Simulation summary

amorphous Ga-Zn mixed oxide with a molar Ga-to-Zn ratio of 2:1, O atom (bonded to 2 Ga and 1 Zn; 3.55 Å from the defect) at interstitial H (charge -1; as a hydroxyl; nearest metals Zn at 2.3 Å, Ga at 2.4 Å, Ga at 2.5 Å, Ga at 2.7 Å and Ga at 2.8 Å)
functional: LAK on r2SCAN geometries
remark: such values missed their lab check; a learned potential made the glass; metals trap two of the electrons; includes a lasting rearrangement of the glass
electric quadrupole coupling constant C_Q of the O-17 nucleus: 3.53 MHz

amorphous In-Zn mixed oxide with a molar In-to-Zn ratio of 5:1, O atom (bonded to 4 In at 2.12 to 2.25 Å), quenched, defect-free, sample ID 6
functional: DFT-r2SCAN
remark: such values missed their lab check; a learned potential made the glass; the sign means little, as η is near 1
electric quadrupole coupling constant C_Q of the O-17 nucleus: -1.29 MHz
EFG asymmetry parameter η: 0.90

amorphous In-Ga mixed oxide with a molar In-to-Ga ratio of 2:1, O atom (bonded to 2 In and 2 Ga; to 1 In and 2 Ga without the defect; 2.55 Å from the defect) at an O vacancy holding two H (charge 0; as two H on metals; the missing O was bonded to 2 In and 2 Ga; nearest metals Ga at 2.0 Å, Ga at 2.0 Å, In at 2.6 Å, In at 2.6 Å and Ga at 3.5 Å)
functional: HSE06 on r2SCAN geometries
remark: such values missed their lab check; a learned potential made the glass
electric quadrupole coupling constant C_Q of the O-17 nucleus: 2.28 MHz

amorphous In-Ga-Zn oxide (In:Ga:Zn = 2:3:1), O atom (bonded to 2 In and 1 Ga at 1.85 to 2.16 Å), defect-free, quenched sample 8
functional: DFT-r2SCAN
remark: such values missed their lab check; a learned potential made the glass
electric quadrupole coupling constant C_Q of the O-17 nucleus: 4.81 MHz
EFG asymmetry parameter η: 0.10

amorphous indium gallium zinc oxide with an atomic ratio of In:Ga:Zn = 3:1:1, O atom (bonded to 3 In; 3.78 Å from the defect) at interstitial H (charge -1; as H on metal; nearest metals In at 1.8 Å, In at 2.3 Å, In at 2.7 Å, In at 3.0 Å and Ga at 3.2 Å)
functional: LAK on r2SCAN geometries
remark: such values missed their lab check; a learned potential made the glass; usually not the lowest form at this charge
electric quadrupole coupling constant C_Q of the O-17 nucleus: 5.22 MHz

amorphous indium gallium zinc oxide with an atomic ratio of In:Ga:Zn = 5:1:6, O atom (bonded to 2 In and 1 Zn; 2.63 Å from the defect) at interstitial H (charge -1; as a hydroxyl; nearest metals Zn at 2.5 Å, Zn at 2.6 Å, Ga at 2.7 Å, In at 2.7 Å and In at 2.8 Å)
functional: DFT-r2SCAN
remark: such values missed their lab check; a learned potential made the glass; it may ionize in a larger cell; metals trap two of the electrons, and in HSE06 such forms are almost never as stable as charge +1; includes a lasting rearrangement of the glass
electric quadrupole coupling constant C_Q of the O-17 nucleus: 4.72 MHz
EFG asymmetry parameter η: 0.33

Ga2O3 (amorphous), O atom (of a hydroxyl; neighbours Ga at 1.82 Å (which has 4 O), Ga at 2.04 Å (4 O); H at 0.979 Å; 0.98 Å from the defect) at interstitial H (charge -1; as a hydroxyl; nearest metals Ga at 2.4 Å, Ga at 2.6 Å, Ga at 3.0 Å, Ga at 3.4 Å and Ga at 3.4 Å)
functional: LAK on r2SCAN geometries
remark: such values missed their lab check; a learned potential made the glass; metals trap two of the electrons; includes a lasting rearrangement of the glass; the sign means little, as η is near 1
electric quadrupole coupling constant C_Q of the O-17 nucleus: 7.17 MHz
EFG asymmetry parameter η: 0.99

amorphous indium gallium zinc oxide with an atomic ratio of In:Ga:Zn = 2:1:2, O atom (bonded to 1 In, 1 Ga and 2 Zn; 3.32 Å from the defect) at interstitial H (charge -1; as a hydroxyl; nearest metals Ga at 2.3 Å, Ga at 2.5 Å, Ga at 2.6 Å, Zn at 2.6 Å and In at 2.6 Å)
functional: LAK on r2SCAN geometries
remark: such values missed their lab check; a learned potential made the glass; metals trap two of the electrons, and in HSE06 such forms are almost never as stable as charge +1; includes a lasting rearrangement of the glass
electric quadrupole coupling constant C_Q of the O-17 nucleus: 2.23 MHz

amorphous In-Zn mixed oxide with a molar In-to-Zn ratio of 1:5, O atom (bonded to 2 In and 1 Zn; to 2 In and 2 Zn without the defect; 2.76 Å from the defect) at an O vacancy holding one H (charge -1; as H on metal; the missing O was bonded to 2 In and 1 Zn; nearest metals In at 1.7 Å, Zn at 1.8 Å, In at 2.6 Å, Zn at 2.8 Å and In at 3.0 Å)
functional: LAK on r2SCAN geometries
remark: such values missed their lab check; a learned potential made the glass; it may ionize in a larger cell; metals trap two of the electrons, and in HSE06 such forms are almost never as stable as charge +1; the sign means little, as η is near 1
electric quadrupole coupling constant C_Q of the O-17 nucleus: 2.15 MHz

amorphous Ga-Zn oxide (Ga:Zn = 1:1), O atom (bonded to 3 Ga at 1.84 to 1.89 Å), defect-free, quenched sample 6
functional: HSE06 on r2SCAN geometries
remark: such values missed their lab check; a learned potential made the glass
electric quadrupole coupling constant C_Q of the O-17 nucleus: 6.07 MHz

amorphous Ga-Zn mixed oxide with a molar Ga-to-Zn ratio of 1:5, O atom (bonded to 4 Zn; 2.82 Å from the defect) at an O vacancy holding one H (charge -1; as H on metal; the missing O was bonded to 4 Zn; nearest metals Zn at 1.6 Å, Zn at 1.8 Å, Zn at 1.8 Å, Zn at 2.5 Å and Zn at 3.4 Å)
functional: DFT-r2SCAN
remark: such values missed their lab check; a learned potential made the glass; metals trap two of the electrons, and in HSE06 such forms are almost never as stable as charge +1
electric quadrupole coupling constant C_Q of the O-17 nucleus: -3.04 MHz
EFG asymmetry parameter η: 0.64

InGaZnO4 quenched into the amorphous state at 3 K ps⁻¹, O atom (bonded to 2 In and 1 Zn; 1.56 Å from the defect) at an O vacancy holding two H (charge +2; as one H on metal and a hydroxyl; the missing O was bonded to 2 In and 2 Zn; nearest metals In at 2.1 Å, In at 2.1 Å, Zn at 2.2 Å, Zn at 2.5 Å and Ga at 3.4 Å)
functional: DFT-r2SCAN
remark: such values missed their lab check; a learned potential made the glass
electric quadrupole coupling constant C_Q of the O-17 nucleus: 4.02 MHz
EFG asymmetry parameter η: 0.60

amorphous In-Zn mixed oxide with a molar In-to-Zn ratio of 1:3, O atom (bonded to 1 In and 2 Zn; to 1 In and 3 Zn without the defect; 2.67 Å from the defect) at interstitial H (charge +1; as a hydroxyl; nearest metals Zn at 2.4 Å, Zn at 2.4 Å, Zn at 2.5 Å, Zn at 2.5 Å and In at 3.0 Å)
functional: HSE06 on r2SCAN geometries
remark: such values missed their lab check; a learned potential made the glass; includes a lasting rearrangement of the glass; the sign means little, as η is near 1
electric quadrupole coupling constant C_Q of the O-17 nucleus: -3.71 MHz

amorphous indium gallium zinc oxide with an atomic ratio of In:Ga:Zn = 1:4:1, O atom (bonded to 2 Ga and 1 Zn; 2.83 Å from the defect) at an O vacancy (charge 0; the missing O was bonded to 3 Ga; nearest metals Ga at 1.2 Å, Ga at 1.7 Å, Ga at 3.0 Å, Zn at 3.1 Å and Ga at 3.5 Å)
functional: LAK on r2SCAN geometries
remark: such values missed their lab check; a learned potential made the glass
electric quadrupole coupling constant C_Q of the O-17 nucleus: 3.94 MHz

amorphous indium gallium zinc oxide with an atomic ratio of In:Ga:Zn = 4:1:1, O atom (bonded to 2 In and 1 Ga; 2.96 Å from the defect) at interstitial H (charge -1; as a hydroxyl; nearest metals Zn at 2.4 Å, In at 2.5 Å, Zn at 2.7 Å, In at 2.8 Å and In at 3.0 Å)
functional: HSE06 on r2SCAN geometries
remark: such values missed their lab check; a learned potential made the glass; it may ionize in a larger cell; metals trap two of the electrons, and in HSE06 such forms are almost never as stable as charge +1
electric quadrupole coupling constant C_Q of the O-17 nucleus: 5.13 MHz

amorphous In-Ga oxide (In:Ga = 1:2), O atom (bonded to 1 In and 2 Ga; 2.53 Å from the defect) at an O vacancy holding one H (charge -1; as H on metal; the missing O was bonded to 1 In and 2 Ga; nearest metals Ga at 1.7 Å, Ga at 1.9 Å, In at 2.2 Å, In at 3.2 Å and Ga at 3.5 Å)
functional: HSE06 on r2SCAN geometries
remark: such values missed their lab check; a learned potential made the glass; the structure isn't a minimum in HSE06; metals trap two of the electrons, and in HSE06 such forms are almost never as stable as charge +1
electric quadrupole coupling constant C_Q of the O-17 nucleus: 6.41 MHz

amorphous In-Ga mixed oxide with a molar In-to-Ga ratio of 3:1, O atom (bonded to 4 In; 2.44 Å from the defect) at two interstitial H from a split H2 (charge 0; as one H on metal and a hydroxyl; the metals nearest to either H are In at 1.9 Å, In at 2.4 Å, Ga at 2.4 Å, In at 2.5 Å and In at 2.9 Å)
functional: LAK on r2SCAN geometries
remark: such values missed their lab check; a learned potential made the glass
electric quadrupole coupling constant C_Q of the O-17 nucleus: 2.33 MHz

amorphous indium gallium zinc oxide with an atomic ratio of In:Ga:Zn = 1:2:1, O atom (bonded to 2 Ga and 1 Zn; 2.60 Å from the defect) at interstitial H (charge -1; as H on metal; nearest metals Ga at 1.5 Å, Zn at 2.3 Å, Ga at 3.1 Å, Ga at 3.2 Å and Ga at 3.2 Å)
functional: DFT-r2SCAN
remark: such values missed their lab check; a learned potential made the glass; usually not the lowest form at this charge
electric quadrupole coupling constant C_Q of the O-17 nucleus: 4.67 MHz
EFG asymmetry parameter η: 0.59

amorphous In-Ga-Zn oxide (In:Ga:Zn = 3:1:2), O atom (bonded to 1 In and 2 Ga; 2.80 Å from the defect) at an O vacancy holding two H (charge 0; as two H on metals; the missing O was bonded to 2 In, 1 Ga and 1 Zn; nearest metals In at 2.0 Å, In at 2.2 Å, Ga at 2.3 Å, Zn at 2.8 Å and Ga at 3.3 Å)
functional: DFT-r2SCAN
remark: such values missed their lab check; a learned potential made the glass; includes a lasting rearrangement of the glass
electric quadrupole coupling constant C_Q of the O-17 nucleus: 5.35 MHz
EFG asymmetry parameter η: 0.53

amorphous indium gallium zinc oxide with an atomic ratio of In:Ga:Zn = 1:3:6, O atom (bonded to 3 Ga; 2.65 Å from the defect) at an O vacancy holding one H (charge -1; as H on metal; the missing O was bonded to 1 In, 1 Ga and 2 Zn; nearest metals Zn at 1.9 Å, Zn at 2.0 Å, Ga at 2.0 Å, In at 2.2 Å and Zn at 2.8 Å)
functional: DFT-r2SCAN
remark: such values missed their lab check; a learned potential made the glass; it may ionize in a larger cell; metals trap two of the electrons, and in HSE06 such forms are almost never as stable as charge +1
electric quadrupole coupling constant C_Q of the O-17 nucleus: 4.77 MHz
EFG asymmetry parameter η: 0.70

amorphous Ga-Zn mixed oxide with a molar Ga-to-Zn ratio of 5:1, O atom (bonded to 1 Ga and 2 Zn at 1.78 to 1.97 Å), quenched, defect-free, sample ID 6
functional: HSE06 on r2SCAN geometries
remark: such values missed their lab check; a learned potential made the glass
electric quadrupole coupling constant C_Q of the O-17 nucleus: 5.13 MHz

amorphous In-Ga mixed oxide with a molar In-to-Ga ratio of 1:5, O atom (bonded to 1 In and 2 Ga; 3.13 Å from the defect) at interstitial H (charge +1; as a hydroxyl; nearest metals Ga at 2.5 Å, Ga at 2.6 Å, In at 2.8 Å, Ga at 2.8 Å and Ga at 2.8 Å)
functional: LAK on r2SCAN geometries
remark: such values missed their lab check; a learned potential made the glass; includes a lasting rearrangement of the glass
electric quadrupole coupling constant C_Q of the O-17 nucleus: 4.96 MHz

In2O3 (amorphous), O atom (bonded to 3 In at 2.11 to 2.19 Å) (the lower in coupling of 2 such), quenched, defect-free, sample ID 7
functional: HSE06 on r2SCAN geometries
remark: such values missed their lab check; a learned potential made the glass; the sign means little, as η is near 1
electric quadrupole coupling constant C_Q of the O-17 nucleus: 2.09 MHz

amorphous Ga-Zn mixed oxide with a molar Ga-to-Zn ratio of 1:2, O atom (bonded to 2 Ga and 1 Zn; 3.92 Å from the defect) at an O vacancy holding one H (charge +1; as H on metal; the missing O was bonded to 1 Ga and 2 Zn; nearest metals Ga at 1.7 Å, Zn at 2.0 Å, Zn at 2.1 Å, Ga at 3.0 Å and Zn at 3.4 Å)
functional: DFT-r2SCAN
remark: such values missed their lab check; a learned potential made the glass
electric quadrupole coupling constant C_Q of the O-17 nucleus: 4.46 MHz
EFG asymmetry parameter η: 0.50